[GGA-PBE] rhombohedral ScInN2 in R-3m, shear strain of +1.8% between the [0001] and [1-100] directions: orientationally averaged effective hole mass (harmonic average) = 0.414 m₀, strain energy per atom = 0.946 meV atom⁻¹, shearing stress (τ) = 1.361 GPa
[GGA-PBEsol] tetragonal GaAl2P2N in I-4m2: orientationally averaged effective hole mass (harmonic average) = 0.258 m₀, Voigt–Reuss–Hill shear modulus = 58.50 GPa, Hill Young's modulus EH = 148.8 GPa, elastic tensor component C11 = 209.6 GPa, elastic tensor component C12 = 57.79 GPa
[AM05] antifluorite lithium sulfide, +1.2% (111) biaxial strain: orientationally averaged effective hole mass (harmonic average) = 0.727 m₀, strain energy per atom = 1.256 meV atom⁻¹, average in-plane normal stress (+ tensile, − compressive) = 1.061 GPa
[r2SCAN+rVV10] GaAlP2 in I-42d: orientationally averaged effective hole mass (harmonic average) = 0.295 m₀
[GGA-PBE] cubic cadmium sulfide in F-43m, -1.2% (001) biaxial strain: orientationally averaged effective hole mass (harmonic average) = 0.287 m₀, strain energy per atom = 1.212 meV atom⁻¹, average in-plane normal stress (+ tensile, − compressive) = -0.583 GPa; vs experiment: unstrained CdS (P63mc): hole mass 0.8 m_e (300 K)
[GGA-PBEsol] ScGaAl2N4 in R3m: orientationally averaged effective hole mass (harmonic average) = 0.680 m₀, Voigt–Reuss–Hill shear modulus = 158.0 GPa, Hill Young's modulus EH = 388.4 GPa, elastic tensor component C11 = 494.7 GPa, elastic tensor component C12 = 131.3 GPa
[r2SCAN meta-GGA] cubic cadmium fluoride, at 9 GPa: orientationally averaged effective hole mass (harmonic average) = 2.875 m₀
[DFT-LDA] tetragonal CdZnS2 in P-4m2, at 1 GPa: orientationally averaged effective hole mass (harmonic average) = 0.299 m₀